First-principles data

| Crystal | Symmetry | Method | Result |
|---|---|---|---|
| AlCO4 | Pm | r2SCAN+rVV10 | D_calc 1.80 g/cc; decomposition energy (negative if stable) 81 meV per atom; E_coh 5.83 eV per atom |
| orthorhombic perovskite NdRhO3 | - | DFT-r2SCAN | D_calc 8.05 g/cc; decomposition energy (negative if stable) -67 meV per atom |
| Ca3MoO5 | Pnma, No. 62 | DFT-r2SCAN | D_calc 4.03 g/cc; decomposition energy (negative if stable) 101 meV per atom; E_coh 5.70 eV per atom; DOS(EF) 0.04 per eV per atom |
| Ba6Ni5O15 | R32, No. 155 | r2SCAN+U | D_calc 6.21 g/cc; decomposition energy (negative if stable) -4 meV per atom |
| AuBS2 | I-42d | DFT-r2SCAN | D_calc 7.05 g/cc; decomposition energy (negative if stable) 225 meV per atom; E_coh 4.01 eV per atom |
| TaGe9 | Cmcm, No. 63 | DFT-r2SCAN | D_calc 6.33 g/cc; decomposition energy (negative if stable) 59 meV per atom; E_coh 4.30 eV per atom; DOS(EF) 0.12 per eV per atom |
| ThCoC | P4_2/mmc, No. 131 | DFT-r2SCAN | D_calc 10.10 g/cc; decomposition energy (negative if stable) 2 meV per atom; E_coh 6.40 eV per atom; DOS(EF) 0.43 per eV per atom |
| NaTiHg | P2_1/c, No. 14 | DFT-r2SCAN | D_calc 6.70 g/cc; decomposition energy (negative if stable) 62 meV per atom; E_coh 2.20 eV per atom; DOS(EF) 0.58 per eV per atom |